Calculated properties

- α-cristobalite SiO2(101) with 4.9 single silanols per nm², band of the O-H stretch of OH bonded to Hf (the 3rd highest in wavenumber of 3 such; one mode per cell) at the reacting site before the step Hf-O-H* + Hf(NMe2)4 → Hf-O-Hf(NMe2)3* + HNMe2 (earlier: HfCl4 binds at O-H and loses Cl as HCl, then H2O replaces the grafted group's Cl with OH, releasing HCl (three times)), 1.6 nm² cell: rev-vdW-DF2 (remark: not checked against measurements) infrared intensity (per cell, field normal to the surface) 19 km/mol
- amorphous gallium-zinc oxide (5:1 Ga:Zn), O atom (neighbours Ga at 1.83 Å (which has 4 O), Ga at 1.91 Å (4 O), Zn at 2.00 Å (5 O); 2.59 Å from the defect) at an O vacancy (charge 0; the missing O was bonded to 3 Ga; nearest metals Ga at 1.5 Å, Ga at 1.8 Å, Ga at 2.4 Å, Zn at 3.2 Å and Ga at 3.5 Å): r²SCAN (remark: not checked against measurements; a learned potential made the glass; with the core hole its sign may differ) initial-state O 1s binding-energy shift (relative to its element's mean in the defect-free film) 0.37 eV, initial-state O 1s binding-energy shift (relative to the same atom without the defect) 0.68 eV
- fluorinated (-111) surface of monoclinic HfO2 with 18.3 F atoms per nm², surface F atom (bonded to 2 Hf; 3.1 Å below the adsorbate-free surface's top heavy atom) beside intact adsorbed SiMe3(OMe), coverage 0.76 per nm²: r2SCAN ΔSCF on r2SCAN+rVV10 geometries (remark: its lab check passed, but had no case like this; the surface is metastable, as it has a lower form; a bond of the surface opens) core-level F 1s binding energy (from the vacuum level of the adsorbate-free surface, calibrated to one measured line) 693.39 eV
- nickel monoaluminide (NiAl) (space group Pm-3m, no. 221), In diffusion via vacancies, starting from In on Ni's site and a vacancy of Ni, whose lowest pair has In moved to Al's site, rich limits set by the pure elements or spontaneous vacancies, ignoring other compounds: PBEsol on r2SCAN geometries (remark: the same calculation in r2SCAN missed its lab check; an upper bound; diffusion in real samples may be far faster) activation energy of diffusion with equilibrium vacancies (Ni-rich) 3.39 eV, activation energy of diffusion with equilibrium vacancies (Al-rich) 2.27 eV
- polar orthorhombic (Pca21) ZrO2 with Sc on 6.25% of the cation sites and Cl on 3.12% of the anion sites, stress-free, one quasi-random Zr30Sc2O62Cl2 cell, uniform polarization reversal with the polar and spacer layers swapping roles: LDA (remark: not checked against measurements) switching barrier 71.7 meV per formula unit, energy of the reversed state relative to the start, with the dopants left in place 64.8 meV per formula unit, spontaneous polarization (half the charge switched along c) 49.2 μC/cm²
- (0001) surface of LaF3, top La atom (originally bonded to 9 F) carrying 2 acnac (the surface has 2 F fewer; acnac = 4-iminopent-2-en-2-olate), 1.33 nm² cell: r2SCAN+rVV10 (remark: a state may be metastable) Bader charge of the La atom 2.36 e, total Bader charge of the ligands -1.41 e, outward displacement of the La atom 0.14 Å, length of the La atom's shortest bond to the surface 2.38 Å, number of the La atom's remaining bonds to the surface 7
- hydroxylated α-Al2O3(0001), with 15.3 bridging OH per nm², C atom (in C4H13AlNO; bonded to 3 H and C) of the adsorbed product of the step O-AlH2(NEtMe2)* + H2O → O-AlH(OH)(NEtMe2)* + H2 (earlier: AlH3(NEtMe2) binds at O-H and loses H as H2), coverage 0.73 per nm²: r2SCAN+rVV10 (remark: the product may have lower forms) shortest bond length C-H 1.09 Å, longest bond length C-H 1.10 Å, bond length C-C 1.52 Å, height above the adsorbate-free surface's top heavy atom 3.0 Å
- rupture of the Si–Si bond in SiH2(OH)-SiH3 (a cluster representing silicon) on acid hydrolysis with H3O⁺ in aqueous medium, 3 further explicit waters, etchant at 1 mol/L, direct path with no adduct: ωB97M-V/SMD//B3LYP-D4 (remark: this method missed its lab check; probably too high, as the hydronium must stay beside the bond) Gibbs energy of the reactant complex relative to the separated reactants (25 °C) 32.1 kJ/mol, Gibbs energy of the transition state relative to the separated reactants (Si-O forms, Si-Si breaks and 3 H transfers, 25 °C) 151.2 kJ/mol, Gibbs energy of the product complex relative to the separated reactants (25 °C) -67.2 kJ/mol
- Si–N scission reaction between F⁻ and a water-solvated silicon nitride cluster (Si(NH2)3-NH2), 4 further explicit waters, etchant at 1 mol/L, associative path: ωB97M-V/SMD//B3LYP-D4 (remark: this method missed its lab check) Gibbs energy of the reactant complex relative to the separated reactants (25 °C) 22.4 kJ/mol, Gibbs energy of the first transition state relative to the separated reactants (Si-F forms, 25 °C) 52.9 kJ/mol, Gibbs energy of the first intermediate relative to the separated reactants (adduct, 25 °C) 44.8 kJ/mol, Gibbs energy of the second transition state relative to the separated reactants (H transfer, 25 °C) 48.7 kJ/mol, Gibbs energy of the second intermediate relative to the separated reactants (adduct, 25 °C) 28.8 kJ/mol, Gibbs energy of the third intermediate relative to the separated reactants (adduct, 25 °C) 29.4 kJ/mol
- isolated In(ads) at step B (triangular microfacet) of Cu(111): RPBE (remark: the same calculation in r2SCAN+rVV10 missed its lab check on barriers) hopping barrier on the upper terrace 0.027 eV, hopping barrier along the step's foot 0.175 eV, barrier for descending the step by a hop, from its upper edge 0.237 eV, Ehrlich-Schwoebel barrier by a hop (descent saddle less terrace saddle) 0.206 eV, barrier for descending the step by exchange, from its upper edge 0.233 eV, Ehrlich-Schwoebel barrier by exchange (descent saddle less terrace saddle) 0.202 eV
- the reaction SiH4* → SiH3* + H* on Si-terminated tetragonal WSi2(112) precovered with 16.9 F per nm², 1.24 nm² cell: harmonic transition-state theory on optB88-vdW//rev-vdW-DF2 (remark: the same calculation in rev-vdW-DF2 missed its lab check on clean surfaces' barriers; the surface itself rearranges; the layer has a lower arrangement that the search missed; the layer rearranges into a higher form than its reference, and a lower one may exist; may include a further rebuilding of the surface) log10 of the forward rate constant in s⁻¹ (200 °C) -8.2, log10 of the forward rate constant in s⁻¹ (300 °C) -4.9, log10 of the forward rate constant in s⁻¹ (400 °C) -2.6
- platinum at the coincidence-lattice interface of rhodium (111) with the oxygen-terminated (0001) face of α-quartz SiO2, one solute atom per 0.81 nm², matched at 13:4 surface cells, rotated by 13.9°, SiO2 strained by -1.5% and -1.5%: PBEsol (remark: not checked against measurements; an idealized interface, with no sites tried inside the SiO2) segregation energy from a substitutional site in bulk Rh (negative if bound) (most stable site) -0.14 eV
- Ru2Si (space group Pnma, no. 62), freestanding 0.7 nm (100) film, 16 atomic layers, both faces Ru-terminated and cut 0.18 Å above the next Si layer: PBEsol + non-self-consistent spin-orbit coupling on rescaled r2SCAN geometries (remark: functionals differ widely on its moments) density of states at the Fermi level 1.01 states/(eV atom)
- gaseous Pt(OH)(acac)⁺, doublet, cation of: (acetylacetonato)(hydroxo)platinum: ωB97X-D3(BJ) zero-point energy 3.486 eV
- hydroxylated anatase TiO2(001), with 4.7 terminal OH per nm², N atom (in C10H31N5Ta; bonded to 2 C and Ta; one of 4 alike) of reacted Ta(NMe2)5 (turned into C10H31N5Ta (with H from the slab, on O)), coverage 0.78 per nm²: PBEsol ΔSCF on r2SCAN+rVV10 geometries (remark: its lab check passed, but had no case like this; the real surface's full reconstruction is left out; other products may be lower) core-level N 1s binding energy (from the vacuum level of the adsorbate-free surface, calibrated to one measured line) 403.04 eV
- bare Ta(110), reaction AlMe3 → AlMe2* + Me* (dissociative adsorption), 1.23 nm² cell: rev-vdW-DF2//r2SCAN+rVV10 (remark: not checked against measurements) adsorption energy before reaction (negative if bound) -1.73 eV, reaction energy (from the separated reactants to the product) -2.40 eV, reaction energy (from the separated reactants to the product, at the best site found) -2.43 eV
- reaction Ti(CH3)2Cp2* → Ti(CH3)Cp2* + CH3* on Si-terminated C54-TiSi2(111) precovered with 5.5 I per nm², 1.82 nm² cell: r2SCAN+rVV10//rev-vdW-DF2 (remark: the same calculation in rev-vdW-DF2 missed its lab check on clean surfaces' barriers; the surface itself rearranges; no saddle, and the path may rise further) energy of the proposed path's top above the adsorbed reactant 0.05 eV
- HCOO adsorbed on Mo(110) precovered with 1.1 PhMe per nm², 1.75 nm² cell: RPBE//rev-vdW-DF2 (remark: the same calculation in rev-vdW-DF2 missed its lab check on clean surfaces; the clean surface's cell may differ in width) change in adsorption energy from the clean surface (positive if weaker) -0.03 eV
- amorphous gallium-zinc oxide (2:1 Ga:Zn), Zn atom (bonded to 4 O at 1.91 to 2.09 Å) (the higher in coupling of 2 such), defect-free, quenched sample 3: LAK on r2SCAN geometries (remark: such values missed their lab check; a learned potential made the glass) quadrupole coupling C_Q of ⁶⁷Zn 25.3 MHz
- ordered Hf0.5Zr0.5O2 (space group Pc, no. 7), Al(Hf)–C(O) center, polar orthorhombic phase, Hf and Zr in alternate (001) planes, charge 0, spin 1/2, on the O site with 2 Hf and 1 Zr at a mean 2.11 Å, about C1 symmetry, nucleus: O with 2 Zr at 2.03 to 2.15 Å and 1 Hf at 2.07 Å, 2.74 Å from the atom with the most spin: HSE06 net p spin on the atom (in its PAW sphere) 0.021 electrons
- amorphous In-Ga-Zn oxide (In:Ga:Zn = 2:1:3), Zn atom (bonded to 4 O; 3.73 Å from the defect) at an O vacancy holding one H (charge +1; as H on metal; the missing O was bonded to 2 In, 1 Ga and 1 Zn; nearest metals Ga at 1.7 Å, In at 2.2 Å, In at 2.5 Å, Zn at 2.5 Å and Ga at 3.2 Å): r²SCAN (remark: not checked against measurements; a learned potential made the glass; without the cell's charged background, about 0.2 eV higher per unit of positive charge; with the core hole its sign may differ) initial-state Zn 1s binding-energy shift (relative to its element's mean in the defect-free film) -0.18 eV, initial-state Zn 1s binding-energy shift (relative to the same atom without the defect) 0.13 eV
- GaN(0001), with three Cl for every four top Ga atoms, one impact of a neutral 15 eV Ar atom, incident along the normal, aimed at a point 0.1 Å from the highest Ga atom, on a line that passes 1.78 Å from Cl 1.8 Å above the top and 1.85 Å from Cl 1.8 Å above the top, slab at 0 K: r2SCAN molecular dynamics (remark: not checked against measurements; one trajectory, not a mean) kinetic energy of the reflected Ar 1.42 eV, share of its energy that the reflected Ar keeps 9.5 %, exit angle of the reflected Ar (from the normal) 15 degrees, scattering angle of the reflected Ar (from its incident direction) 165 degrees
- monoclinic gallium oxide, Ca(Ga)–Li(i) center, charge +1, spin 1/2, on the Ga site with 6 O at a mean 2.00 Å, about C1 symmetry, nucleus: Ga with 6 O at 1.94 to 2.07 Å, 4.39 Å from the atom with the most spin: DD-PBE0 on HSE06 geometries quadrupole coupling eQVzz/h of ⁶⁹Ga 11.3 MHz, net spin on the atom (in its Voronoi cell) 0.000 electrons
- the reaction Si3H8* → SiH3SiH2SiH2* + H* on Co/Si-terminated CoSi(100) precovered with 8.5 Cl per nm², 1.17 nm² cell: harmonic transition-state theory on rev-vdW-DF2 (remark: this method missed its lab check on clean surfaces' barriers; the surface itself rearranges; it may split as it lands; the layer rearranges into a higher form than its reference, and a lower one may exist) log10 of the forward rate constant in s⁻¹ (200 °C) 1.6, log10 of the forward rate constant in s⁻¹ (300 °C) 3.3, log10 of the forward rate constant in s⁻¹ (400 °C) 4.5
- stibnite antimony trisulfide, Nb(Sb), on the 4c site with 5 S neighbours at a mean 2.70 Å: r2SCAN+rVV10 Bader charge of the Nb atom (defect charge +2) 2.02 e, Bader charge of the Nb atom (defect charge +1) 1.88 e, Bader charge of the Nb atom (defect charge 0) 1.69 e, Bader charge of the Nb atom (defect charge -2) 1.66 e, Bader charge of the Nb atom (defect charge -4) 1.65 e
- zinc-blende gallium arsenide, S(As)–V(As) center, net spin 1 μB at charge +1 and 0 μB at charge 0: HSE06 (remark: one charge is never the lowest (negative U)) transition level above valence band (+1/0) 0.35 eV, transition level below conduction band (+1/0) 1.00 eV
- bare (110)-oriented tungsten surface, C atom (bonded to 3 H and C; one of 4 alike) of intact adsorbed Hf(NEtMe)4, coverage 0.67 per nm²: r2SCAN ΔSCF on r2SCAN+rVV10 geometries (remark: not checked against measurements; the hole is probably overscreened in this small cell; a charge-transfer final state, so the main line may lie higher) core-level C 1s binding-energy shift (relative to C bonded to 3 H and C in gaseous Hf(NEtMe)4, after adding the adsorbate-free surface's work function) 0.20 eV, final-state (screening) part of the C 1s shift (relative to C bonded to 3 H and C in gaseous Hf(NEtMe)4, after adding the adsorbate-free surface's work function) -1.63 eV
- w-aluminum nitride, Ga(Al)–Y(Al) center, charge 0: r²SCAN (remark: such values missed their lab check) initial-state N 1s binding-energy shift from the perfect crystal (one atom 1.3 Å from the defect's centre) -0.11 eV, initial-state N 1s binding-energy shift from the perfect crystal (one atom 2.2 Å from the defect's centre) -0.50 eV, initial-state N 1s binding-energy shift from the perfect crystal (mean over 2 atoms 2.5 Å from the defect's centre) 0.26 eV, initial-state N 1s binding-energy shift from the perfect crystal (mean over 2 atoms 3.3 Å from the defect's centre) -0.50 eV, initial-state N 1s binding-energy shift from the perfect crystal (one atom 3.4 Å from the defect's centre) 0.13 eV, initial-state N 1s binding-energy shift from the perfect crystal (one atom 4.3 Å from the defect's centre) 0.44 eV
- reaction Rh(hfac)(CO)2(g) + 2 HCOOH(g) → Rh(s) + CF3CHO(g) + 7 CO(g) + 1/2 H2(g) + 3 HF(g), hfac: hexafluoroacetylacetonate: optB88-vdW//rev-vdW-DF2 (remark: this method missed its lab check, putting depositions too far uphill) electronic reaction energy 5.71 eV, reaction free energy with each gas at 1 bar (200 °C) -1.25 eV, reaction free energy with each gas at 1 bar (300 °C) -2.55 eV, reaction free energy with each gas at 1 bar (400 °C) -3.84 eV
- reaction Ni(tmeda)* → Ni(CH3N(CH2)CH2CH2N(CH3)CH3)* + H* on Al-terminated Ni2Al3(10-11), tmeda: tetramethylethylenediamine: optB88-vdW//rev-vdW-DF2 (remark: this method puts whole depositions too far uphill) reaction energy (each species adsorbed separately) -0.40 eV
- amorphous WO3, reaction W-O + NH3 → W-NH2 + H-O of one molecule with one W-O bond, at one 1.83 Å bond picked for a low product, with the attacked W bonded to 6 O, and the leaving O to 2 W at an angle of 112° to the bond: rev-vdW-DF2 on r2SCAN+rVV10 geometries (remark: the same calculation in r2SCAN+rVV10 missed its lab check on reaction energies; a learned potential made the glass; other bonds change too; its cells are open ones, with large voids; the search is unsure in glasses with a metal; the attacked bond doesn't fully break) reaction energy (from the free gas and the empty glass, negative if favourable) -0.53 eV
- nickel monosilicide (NiSi) (space group Pnma, no. 62), O(i), most stable site, O next to 1 Si and 3 Ni: r²SCAN shortest O-Si distance 1.64 Å, shortest O-Ni distance 1.94 Å, distance of O from the nearest ideal Si site 1.23 Å